Calculated properties

At the ωB97M-V//PBE0-D3(BJ) level, the gas-phase reaction LaCl3(SMe2) → LaCl3 + Me2S (remark: not checked against measurements) shows a bond dissociation enthalpy at 298 K of 100.6 kJ/mol, a Gibbs energy of reaction at 298 K and 1 bar of 55 kJ/mol, a Gibbs energy of reaction at 500 K and 1 bar of 21 kJ/mol and a Gibbs energy of reaction at 700 K and 1 bar of -13 kJ/mol.
At the CCSD(T)//PBE0-D3(BJ) level, the gas-phase reaction SbH2(OH) → SbH2 + OH (remark: not checked against measurements) shows a bond dissociation enthalpy at 298 K of 315.5 kJ/mol.